Calculated properties

Compound & Space group & System & Theory & Remark & Result \\
\hline
m-HfO$_2$ & - & Ba replacing Hf complexed with F replacing O, charge -1, on the O site with 3 Hf at 2.04 to 2.14 Å, atom: Hf with 6 O at 2.04 to 2.21 Å and 1 F at 2.05 Å, 2.1 Å from the defect & PBEsol ΔSCF on r2SCAN geometries & such values missed their lab check, which had only other elements; the frozen core may make Hf's shifts 10 to 20% too large & Hf 4f core-level binding energy shift from the defect-free crystal 0.11 eV \\
HfZrO$_4$ & Pc, #7 & Y replacing Hf complexed with a vacancy on the O sublattice, polar orthorhombic phase, Hf and Zr in alternate (001) planes, charge -1, on the O site with 2 Hf at 2.12 to 2.24 Å and 2 Zr at 2.15 to 2.26 Å, atom: Hf with 6 O at 2.04 to 2.28 Å, 2.3 Å from the defect & r2SCAN ΔSCF & such values missed their lab check, which had only other elements; the frozen core may make Hf's shifts 10 to 20% too large & Hf 4f core-level binding energy shift from the defect-free crystal -0.76 eV; initial-state Hf 4f binding-energy shift with respect to the pristine crystal -0.41 eV; final-state term of the Hf 4f CLS (referenced to the defect-free bulk) -0.35 eV \\
non-crystalline HfO$_2$ on top of a single WSe$_2$ monolayer & - & Hf atom (bonded to 5 O at 2.00 to 2.08 Å and 1 H at 2.20 Å; bonded to the added H; 3.4 Å into the amorphous HfO2 from the interface) at an O vacancy with added H (charge +1; 1.9 Å into the amorphous HfO2 from the interface) in a stack & r2SCAN ΔSCF on HSE06+D3(BJ) geometries & atoms' shifts narrowly missed their lab check; one small model of the interface; the frozen core made Hf's shifts 21% too large in test molecules & ΔE$_B$(Hf 4f) relative to the same atom in the defect-free system 0.38 eV \\
all-amorphous HfO$_2$-on-InGa$_3$Zn$_2$O$_8$ stack & - & Hf atom (bonded to 6 O at 2.01 to 2.31 Å and 2 F at 2.24 to 2.52 Å; bonded to the added F; 0.2 Å into the amorphous HfO2 from the interface) at an O vacancy with added 2 F (charge 0; 1.4 Å into the amorphous HfO2 from the interface) in a stack & HSE06 ΔSCF & atoms' shifts narrowly missed their lab check; one small model of the interface; includes a wider rearrangement of the stack; the frozen core made Hf's shifts 21% too large in test molecules & ΔBE(Hf 4f) vs. the interior mean of defect-free amorphous HfO$_2$ -0.16 eV \\
HfO$_2$-on-SiO$_2$ dielectric stack on the (001) surface of silicon & - & Hf atom (bonded to 6 O at 1.98 to 2.35 Å; 3.7 Å into the amorphous HfO2 from the SiO2/HfO2 interface nearest the channel's lower face) in a stack & HSE06 ΔSCF & atoms' shifts narrowly missed their lab check; one small model of the interface; a final state kept from drawing electrons into an empty level; the frozen core made Hf's shifts 21% too large in test molecules & Hf 4f core-level shift with respect to the mean binding energy in the a-HfO$_2$ interior -0.23 eV \\
all-amorphous HfO$_2$-on-Al$_2$O$_3$ stack & - & Hf atom (bonded to 7 O at 1.99 to 2.43 Å; 2.7 Å from the defect's centre; 1.0 Å into the amorphous HfO2 from the interface) at interstitial H (charge +1; 0.7 Å into the amorphous HfO2 from the interface) in a stack & r2SCAN ΔSCF on HSE06 geometries & atoms' shifts narrowly missed their lab check; one small model of the interface; includes a wider rearrangement of the stack; the frozen core made Hf's shifts 21% too large in test molecules & ΔE$_B$(Hf 4f) relative to the same atom in the defect-free system 0.27 eV \\
all-amorphous HfO$_2$-on-In$_2$O$_3$ stack & - & Hf atom (bonded to 5 O at 2.01 to 2.19 Å and 1 F at 2.11 Å; bonded to the added F; 5.7 Å into the amorphous HfO2 from the other interface) at an O vacancy with added F (charge +1; 5.5 Å into the amorphous HfO2 from the interface) in a stack & r2SCAN ΔSCF on HSE06 geometries & atoms' shifts narrowly missed their lab check; one small model of the interface; the frozen core made Hf's shifts 21% too large in test molecules & ΔE$_B$(Hf 4f) relative to the same atom in the defect-free system 0.74 eV \\
all-amorphous HfO$_2$-on-InGaZn$_4$O$_7$ stack & - & Hf atom (bonded to 6 O at 1.91 to 2.41 Å; 4.2 Å from the defect's centre; 4.1 Å into the amorphous HfO2 from the interface) at an O vacancy with added H (charge +3; 5.1 Å into the amorphous HfO2 from the interface) in a stack & HSE06 ΔSCF & atoms' shifts narrowly missed their lab check; one small model of the interface; includes a wider rearrangement of the stack; atoms move off their sites; the passivant doesn't stay bonded at the defect; the defect has rebonded away from its first site; the frozen core made Hf's shifts 21% too large in test molecules & ΔBE(Hf 4f) vs. the interior mean of defect-free amorphous HfO$_2$ 0.41 eV \\
monoclinic HfO2(001) between Ti3AlC(001) electrodes & - & Hf atom (bonded to 1 N at 2.06 Å and 5 O at 2.09 to 2.41 Å; bonded to the added N; 2.9 Å into the monoclinic HfO2(001) from the electrode's outer plane) at N on O's site (1.7 Å into the monoclinic HfO2(001) from the electrode's outer plane) in a stack & PBEsol ΔSCF on r2SCAN geometries & atoms' shifts narrowly missed their lab check; one small model of the interface; atoms move off their sites; the stack's own moments are left out; without the defect, a final state screened by an electron from the metal, up to 1 eV under the poorly screened one; a final state screened by an electron from the metal, up to 1 eV under the poorly screened one; the frozen core made Hf's shifts 21% too large in test molecules & ΔE$_B$(Hf 4f) relative to the same atom in the defect-free system -0.51 eV; Hf 4f core-level shift in the initial-state approximation, with respect to the same atom in the absence of the defect -0.44 eV; core-hole screening contribution to the Hf 4f shift with respect to the same atom in the absence of the defect -0.07 eV \\
monoclinic HfO2(001) between TaN(001) electrodes & - & Hf atom (bonded to 5 O at 1.98 to 2.68 Å and 1 N at 2.10 Å; 2.6 Å from the defect's centre; 2.5 Å into the monoclinic HfO2(001) from the electrode's outer plane) at an O vacancy (1.9 Å into the monoclinic HfO2(001) from the electrode's outer plane) in a stack & r2SCAN ΔSCF & atoms' shifts narrowly missed their lab check; one small model of the interface; the stack has a lower, rebuilt form; atoms move off their sites; without the defect, a final state screened by an electron from the metal, up to 1 eV under the poorly screened one; a final state screened by an electron from the metal, up to 1 eV under the poorly screened one; the frozen core made Hf's shifts 21% too large in test molecules & ΔE$_B$(Hf 4f) relative to the same atom in the defect-free system -0.47 eV \\
non-crystalline HfO$_2$ on top of a single MoS$_2$ monolayer & - & Hf atom (bonded to 5 O at 1.95 to 2.24 Å and 1 F at 2.18 Å; bonded to the added F; 2.3 Å into the amorphous HfO2 from the interface) at an O vacancy with added F (charge +1; 1.0 Å into the amorphous HfO2 from the interface) in a stack & HSE06 ΔSCF on HSE06+D3(BJ) geometries & atoms' shifts narrowly missed their lab check; one small model of the interface; the frozen core made Hf's shifts 21% too large in test molecules & ΔE$_B$(Hf 4f) relative to the same atom in the defect-free system 0.74 eV \\
monoclinic HfO$_2$(010) with platinum(111) top and bottom electrodes & - & Hf atom (bonded to 6 O at 1.98 to 2.69 Å and 1 F at 2.13 Å; bonded to the added F; 3.0 Å into the monoclinic HfO2(010) from the electrode's outer plane) at interstitial F (1.9 Å into the monoclinic HfO2(010) from the electrode's outer plane) in a stack & r2SCAN ΔSCF & atoms' shifts narrowly missed their lab check; one small model of the interface; the shift's zero is unsure by a few tenths of an eV; the frozen core made Hf's shifts 21% too large in test molecules & ΔE$_B$(Hf 4f) with respect to the mean E$_B$ 3 to 5.5 Å from the metal in monoclinic HfO$_2$(010) without the defect -0.18 eV \\
hexagonal La2O3 & P-3m1 & Hf on La's site next to N on O's site, charge 0, on the O site with 4 La at 2.37 to 2.45 Å, atom: Hf with 1 N at 1.96 Å and 3 O at 2.02 Å, part of the defect & r2SCAN ΔSCF & such values missed their lab check, which had only other elements; the frozen core may make Hf's shifts 10 to 20% too large & Hf 4f core-level binding energy shift relative to substitutional Hf on the La site in charge state +1 -0.70 eV; initial-state component of the Hf 4f XPS chemical shift, referenced to hafnium substituting for lanthanum in the +1 charge state -0.57 eV; final-state component of the Hf 4f CLS (vs. Hf_La with q = +1) -0.13 eV \\
monoclinic-phase (001) HfO$_2$ on top of a-SiO$_2$ & - & Hf atom (bonded to 6 O at 2.05 to 2.25 Å; 2.2 Å from the defect's centre; 4.1 Å into the monoclinic HfO2 from the interface) at an O vacancy (charge +1; spin moment 1 μB; 5.9 Å into the monoclinic HfO2 from the interface) in a stack & HSE06 ΔSCF & atoms' shifts narrowly missed their lab check; one small model of the interface; the mean of any spin-split line; includes a move of the unpaired electrons, which photoemission may not show; the frozen core made Hf's shifts 21% too large in test molecules & ΔE$_B$(Hf 4f) relative to the same atom in the defect-free system -0.22 eV \\
wurtzite AlN & P6$_3$mc, #186 & Be replacing Al complexed with Hf replacing Al, charge 0, atom: Hf with 5 N at 2.00 to 2.77 Å, part of the defect & HSE06 ΔSCF on r2SCAN geometries & such values missed their lab check, which had only other elements; the frozen core may make Hf's shifts 10 to 20% too large & Hf 4f core-level binding energy shift relative to substitutional Hf on the Al site in charge state +1 -0.63 eV \\
monoclinic ZrO2 & P21/c & Hf on Zr's site next to interstitial H, charge -1, atom: Hf with 7 O at 2.05 to 2.24 Å, part of the defect & PBEsol ΔSCF on r2SCAN geometries & such values missed their lab check, which had only other elements; the frozen core may make Hf's shifts 10 to 20% too large & Hf 4f core-level binding energy shift relative to substitutional Hf on the Zr site in charge state 0 -0.40 eV \\
beta-Si$_3$N$_4$ & - & Hf replacing Si complexed with Hf replacing Si, charge -2, atom: Hf with 5 N at 1.99 to 2.75 Å, part of the defect & HSE06 ΔSCF on r2SCAN geometries & such values missed their lab check, which had only other elements; the frozen core may make Hf's shifts 10 to 20% too large & Hf 4f core-level binding energy shift relative to substitutional Hf on the Si site in charge state 0 -1.94 eV \\
orthorhombic-phase (100) Hf$_{0.5}$Zr$_{0.5}$O$_2$ on top of a-SiO$_2$ & - & Hf atom (bonded to 7 O at 2.02 to 2.50 Å and 1 Cl at 2.52 Å; bonded to the added Cl; 0.7 Å into the orthorhombic Hf0.5Zr0.5O2 from the interface) at an O vacancy with added Cl (charge +1; 0.6 Å into the orthorhombic Hf0.5Zr0.5O2 from the interface) in a stack & r2SCAN ΔSCF on HSE06 geometries & atoms' shifts narrowly missed their lab check; one small model of the interface; the alloy is an ordered stand-in; the frozen core made Hf's shifts 21% too large in test molecules & Hf 4f XPS shift relative to the mean line of pristine orthorhombic Hf$_{0.5}$Zr$_{0.5}$O$_2$ 0.86 eV \\